Crystal	Symmetry	Method	Result
Mn$_{3}$Pd	#115	DFT (LDA)	noncollinear (NCL) energy gain ΔE vs. the lowest collinear (CL) state 36.2 meV per magnetic atom; energy lowering due to spin noncollinearity with the structure frozen 36.2 meV per magnetic atom; stabilisation energy of non-coplanar magnetic order with respect to the lowest-energy planar or collinear order 0.0 meV per magnetic atom; energy gain of the lowest magnetic state found (collinear or noncollinear) over the trial's own order 43.4 meV per magnetic atom; relative spin angle θ for the closest neighbors that are not collinear 120 degrees; net magnetic moment per magnetic atom with unconstrained spin directions 0.00 μB
Fe$_{15}$O$_{24}$Sc	#148	r2SCAN+U	noncollinear (NCL) energy gain ΔE vs. the lowest collinear (CL) state 2.3 meV per magnetic atom; energy lowering due to spin noncollinearity with the structure frozen 4.4 meV per magnetic atom; stabilisation energy of non-coplanar magnetic order with respect to the lowest-energy planar or collinear order 0.0 meV per magnetic atom; energy gain of the lowest magnetic state found (collinear or noncollinear) over the trial's own order 6.1 meV per magnetic atom; relative spin angle θ for the closest neighbors that are not collinear 167 degrees; net magnetic moment per magnetic atom with unconstrained spin directions 0.00 μB
CaFe$_{14}$Mn$_{2}$O$_{24}$	#12	r2SCAN+U	noncollinear (NCL) energy gain ΔE vs. the lowest collinear (CL) state 0.0 meV per magnetic atom; energy lowering due to spin noncollinearity with the structure frozen 0.0 meV per magnetic atom; stabilisation energy of non-coplanar magnetic order with respect to the lowest-energy planar or collinear order 0.0 meV per magnetic atom; energy gain of the lowest magnetic state found (collinear or noncollinear) over the trial's own order 0.0 meV per magnetic atom; net magnetic moment per magnetic atom with unconstrained spin directions 2.50 μB; magnetisation μ₀M with spins free to rotate 1.00 T
AlKO$_{12}$Ru$_{2}$Sr$_{3}$Ti	#227	DFT-r2SCAN	noncollinear (NCL) energy gain ΔE vs. the lowest collinear (CL) state 0.0 meV per magnetic atom; energy lowering due to spin noncollinearity with the structure frozen 0.0 meV per magnetic atom; stabilisation energy of non-coplanar magnetic order with respect to the lowest-energy planar or collinear order 0.0 meV per magnetic atom; energy gain of the lowest magnetic state found (collinear or noncollinear) over the trial's own order 6.4 meV per magnetic atom; net magnetic moment per magnetic atom with unconstrained spin directions 0.00 μB; magnetisation μ₀M with spins free to rotate 0.00 T
Cu15Fe3Sc16AlTiO38N	P3	r2SCAN+U	noncollinear (NCL) energy gain ΔE vs. the lowest collinear (CL) state 24.8 meV per magnetic atom; energy lowering due to spin noncollinearity with the structure frozen 29.1 meV per magnetic atom; stabilisation energy of non-coplanar magnetic order with respect to the lowest-energy planar or collinear order 0.0 meV per magnetic atom; energy gain of the lowest magnetic state found (collinear or noncollinear) over the trial's own order 24.8 meV per magnetic atom; relative spin angle θ for the closest neighbors that are not collinear 120 degrees; net magnetic moment per magnetic atom with unconstrained spin directions 0.00 μB
FeMoO4	I41md	r2SCAN+U	noncollinear (NCL) energy gain ΔE vs. the lowest collinear (CL) state 3.5 meV per magnetic atom; energy lowering due to spin noncollinearity with the structure frozen 4.2 meV per magnetic atom; stabilisation energy of non-coplanar magnetic order with respect to the lowest-energy planar or collinear order 0.0 meV per magnetic atom; energy gain of the lowest magnetic state found (collinear or noncollinear) over the trial's own order 5.9 meV per magnetic atom; relative spin angle θ for the closest neighbors that are not collinear 56 degrees; net magnetic moment per magnetic atom with unconstrained spin directions 0.00 μB
CsFeO$_{2}$	#14	r2SCAN+U	noncollinear (NCL) energy gain ΔE vs. the lowest collinear (CL) state 13.8 meV per magnetic atom; energy lowering due to spin noncollinearity with the structure frozen 11.4 meV per magnetic atom; stabilisation energy of non-coplanar magnetic order with respect to the lowest-energy planar or collinear order 0.0 meV per magnetic atom; energy gain of the lowest magnetic state found (collinear or noncollinear) over the trial's own order 13.8 meV per magnetic atom; relative spin angle θ for the closest neighbors that are not collinear 136 degrees; net magnetic moment per magnetic atom with unconstrained spin directions 0.00 μB
GaGeMn$_{2}$	#107	DFT-r2SCAN	noncollinear (NCL) energy gain ΔE vs. the lowest collinear (CL) state 53.3 meV per magnetic atom; energy lowering due to spin noncollinearity with the structure frozen 35.7 meV per magnetic atom; stabilisation energy of non-coplanar magnetic order with respect to the lowest-energy planar or collinear order 0.0 meV per magnetic atom; energy gain of the lowest magnetic state found (collinear or noncollinear) over the trial's own order 53.3 meV per magnetic atom; relative spin angle θ for the closest neighbors that are not collinear 112 degrees; net magnetic moment per magnetic atom with unconstrained spin directions 0.00 μB
Fe3(OH)9·H2O	R3	r2SCAN+U+rVV10	noncollinear (NCL) energy gain ΔE vs. the lowest collinear (CL) state 9.6 meV per magnetic atom; energy lowering due to spin noncollinearity with the structure frozen 10.4 meV per magnetic atom; stabilisation energy of non-coplanar magnetic order with respect to the lowest-energy planar or collinear order 0.0 meV per magnetic atom; energy gain of the lowest magnetic state found (collinear or noncollinear) over the trial's own order 9.6 meV per magnetic atom; relative spin angle θ for the closest neighbors that are not collinear 120 degrees; net magnetic moment per magnetic atom with unconstrained spin directions 0.00 μB
Mn2FeGe	P4/mmm	DFT-r2SCAN	noncollinear (NCL) energy gain ΔE vs. the lowest collinear (CL) state 36.7 meV per magnetic atom; energy lowering due to spin noncollinearity with the structure frozen 46.0 meV per magnetic atom; stabilisation energy of non-coplanar magnetic order with respect to the lowest-energy planar or collinear order 0.0 meV per magnetic atom; energy gain of the lowest magnetic state found (collinear or noncollinear) over the trial's own order 36.7 meV per magnetic atom; relative spin angle θ for the closest neighbors that are not collinear 69 degrees; net magnetic moment per magnetic atom with unconstrained spin directions 1.59 μB
As$_{3}$BaGe$_{4}$Mn$_{2}$	#38	DFT (LDA)	noncollinear (NCL) energy gain ΔE vs. the lowest collinear (CL) state 0.0 meV per magnetic atom; energy lowering due to spin noncollinearity with the structure frozen 0.0 meV per magnetic atom; stabilisation energy of non-coplanar magnetic order with respect to the lowest-energy planar or collinear order 0.0 meV per magnetic atom; energy gain of the lowest magnetic state found (collinear or noncollinear) over the trial's own order 0.0 meV per magnetic atom; net magnetic moment per magnetic atom with unconstrained spin directions 0.00 μB; magnetisation μ₀M with spins free to rotate 0.00 T
FePdRu$_{2}$	#187	DFT-r2SCAN	noncollinear (NCL) energy gain ΔE vs. the lowest collinear (CL) state 0.0 meV per magnetic atom; energy lowering due to spin noncollinearity with the structure frozen 0.0 meV per magnetic atom; stabilisation energy of non-coplanar magnetic order with respect to the lowest-energy planar or collinear order 0.0 meV per magnetic atom; energy gain of the lowest magnetic state found (collinear or noncollinear) over the trial's own order 0.0 meV per magnetic atom; net magnetic moment per magnetic atom with unconstrained spin directions 0.00 μB; magnetisation μ₀M with spins free to rotate 0.00 T
HMnO$_{5}$Rh$_{2}$	#194	DFT-r2SCAN	noncollinear (NCL) energy gain ΔE vs. the lowest collinear (CL) state 19.5 meV per magnetic atom; energy lowering due to spin noncollinearity with the structure frozen 23.6 meV per magnetic atom; stabilisation energy of non-coplanar magnetic order with respect to the lowest-energy planar or collinear order 0.0 meV per magnetic atom; energy gain of the lowest magnetic state found (collinear or noncollinear) over the trial's own order 19.5 meV per magnetic atom; relative spin angle θ for the closest neighbors that are not collinear 120 degrees; net magnetic moment per magnetic atom with unconstrained spin directions 0.00 μB
Th2W2O7	Fd-3m	DFT-r2SCAN	noncollinear (NCL) energy gain ΔE vs. the lowest collinear (CL) state 0.0 meV per magnetic atom; energy lowering due to spin noncollinearity with the structure frozen 0.0 meV per magnetic atom; stabilisation energy of non-coplanar magnetic order with respect to the lowest-energy planar or collinear order 0.0 meV per magnetic atom; energy gain of the lowest magnetic state found (collinear or noncollinear) over the trial's own order 0.0 meV per magnetic atom; net magnetic moment per magnetic atom with unconstrained spin directions 0.00 μB; magnetisation μ₀M with spins free to rotate 0.00 T
LaMn$_{2}$Si$_{2}$	#139	DFT (LDA)	noncollinear (NCL) energy gain ΔE vs. the lowest collinear (CL) state 38.6 meV per magnetic atom; energy lowering due to spin noncollinearity with the structure frozen 38.6 meV per magnetic atom; stabilisation energy of non-coplanar magnetic order with respect to the lowest-energy planar or collinear order 0.0 meV per magnetic atom; energy gain of the lowest magnetic state found (collinear or noncollinear) over the trial's own order 38.6 meV per magnetic atom; relative spin angle θ for the closest neighbors that are not collinear 111 degrees; net magnetic moment per magnetic atom with unconstrained spin directions 1.56 μB
Cu15Fe3Sc15GaAlTiO38N	P3	r2SCAN+U	noncollinear (NCL) energy gain ΔE vs. the lowest collinear (CL) state 23.9 meV per magnetic atom; energy lowering due to spin noncollinearity with the structure frozen 29.4 meV per magnetic atom; stabilisation energy of non-coplanar magnetic order with respect to the lowest-energy planar or collinear order 0.0 meV per magnetic atom; energy gain of the lowest magnetic state found (collinear or noncollinear) over the trial's own order 23.9 meV per magnetic atom; relative spin angle θ for the closest neighbors that are not collinear 120 degrees; net magnetic moment per magnetic atom with unconstrained spin directions 0.00 μB
Fe$_{3}$MoO$_{6}$	#206	r2SCAN+U	noncollinear (NCL) energy gain ΔE vs. the lowest collinear (CL) state 2.9 meV per magnetic atom; energy lowering due to spin noncollinearity with the structure frozen 5.3 meV per magnetic atom; stabilisation energy of non-coplanar magnetic order with respect to the lowest-energy planar or collinear order 2.5 meV per magnetic atom; energy gain of the lowest magnetic state found (collinear or noncollinear) over the trial's own order 2.9 meV per magnetic atom; relative spin angle θ for the closest neighbors that are not collinear 142 degrees; net magnetic moment per magnetic atom with unconstrained spin directions 0.00 μB
Cu$_{3}$O$_{6}$W	#205	r2SCAN+U	noncollinear (NCL) energy gain ΔE vs. the lowest collinear (CL) state 0.0 meV per magnetic atom; energy lowering due to spin noncollinearity with the structure frozen 0.0 meV per magnetic atom; stabilisation energy of non-coplanar magnetic order with respect to the lowest-energy planar or collinear order 0.0 meV per magnetic atom; energy gain of the lowest magnetic state found (collinear or noncollinear) over the trial's own order 0.0 meV per magnetic atom; net magnetic moment per magnetic atom with unconstrained spin directions 0.00 μB; magnetisation μ₀M with spins free to rotate 0.00 T
Bi$_{5}$Fe$_{7}$O$_{18}$	#5	DFT-r2SCAN	noncollinear (NCL) energy gain ΔE vs. the lowest collinear (CL) state 7.0 meV per magnetic atom; energy lowering due to spin noncollinearity with the structure frozen 7.2 meV per magnetic atom; stabilisation energy of non-coplanar magnetic order with respect to the lowest-energy planar or collinear order 0.0 meV per magnetic atom; energy gain of the lowest magnetic state found (collinear or noncollinear) over the trial's own order 16.2 meV per magnetic atom; relative spin angle θ for the closest neighbors that are not collinear 5 degrees; net magnetic moment per magnetic atom with unconstrained spin directions 0.45 μB
Al$_{9}$Ca$_{4}$Mn$_{3}$Y$_{2}$	#164	DFT-r2SCAN	noncollinear (NCL) energy gain ΔE vs. the lowest collinear (CL) state 0.0 meV per magnetic atom; energy lowering due to spin noncollinearity with the structure frozen 0.0 meV per magnetic atom; stabilisation energy of non-coplanar magnetic order with respect to the lowest-energy planar or collinear order 0.0 meV per magnetic atom; energy gain of the lowest magnetic state found (collinear or noncollinear) over the trial's own order 0.0 meV per magnetic atom; net magnetic moment per magnetic atom with unconstrained spin directions 0.00 μB; magnetisation μ₀M with spins free to rotate 0.00 T
Mn2Rh3O7(OH)	Cm	DFT-r2SCAN	noncollinear (NCL) energy gain ΔE vs. the lowest collinear (CL) state 21.2 meV per magnetic atom; energy lowering due to spin noncollinearity with the structure frozen 20.0 meV per magnetic atom; stabilisation energy of non-coplanar magnetic order with respect to the lowest-energy planar or collinear order 0.0 meV per magnetic atom; energy gain of the lowest magnetic state found (collinear or noncollinear) over the trial's own order 21.2 meV per magnetic atom; relative spin angle θ for the closest neighbors that are not collinear 121 degrees; net magnetic moment per magnetic atom with unconstrained spin directions 0.00 μB
FeLi$_{4}$O$_{11}$Rh$_{5}$	#194	r2SCAN+U	noncollinear (NCL) energy gain ΔE vs. the lowest collinear (CL) state 0.0 meV per magnetic atom; energy lowering due to spin noncollinearity with the structure frozen 0.0 meV per magnetic atom; stabilisation energy of non-coplanar magnetic order with respect to the lowest-energy planar or collinear order 0.0 meV per magnetic atom; energy gain of the lowest magnetic state found (collinear or noncollinear) over the trial's own order 0.0 meV per magnetic atom; net magnetic moment per magnetic atom with unconstrained spin directions 0.00 μB; magnetisation μ₀M with spins free to rotate 0.00 T
O$_{4}$OsY	#4	DFT-r2SCAN	noncollinear (NCL) energy gain ΔE vs. the lowest collinear (CL) state 0.0 meV per magnetic atom; energy lowering due to spin noncollinearity with the structure frozen 0.0 meV per magnetic atom; stabilisation energy of non-coplanar magnetic order with respect to the lowest-energy planar or collinear order 0.0 meV per magnetic atom; energy gain of the lowest magnetic state found (collinear or noncollinear) over the trial's own order 0.0 meV per magnetic atom; net magnetic moment per magnetic atom with unconstrained spin directions 0.00 μB; magnetisation μ₀M with spins free to rotate 0.00 T
Sm2MoMn3Ge4	P-4m2	DFT-r2SCAN	noncollinear (NCL) energy gain ΔE vs. the lowest collinear (CL) state 25.5 meV per magnetic atom; energy lowering due to spin noncollinearity with the structure frozen 19.7 meV per magnetic atom; stabilisation energy of non-coplanar magnetic order with respect to the lowest-energy planar or collinear order 0.0 meV per magnetic atom; energy gain of the lowest magnetic state found (collinear or noncollinear) over the trial's own order 25.5 meV per magnetic atom; relative spin angle θ for the closest neighbors that are not collinear 99 degrees; ΔE = E(FM) − E(lowest order, noncollinear included) 115 meV per magnetic atom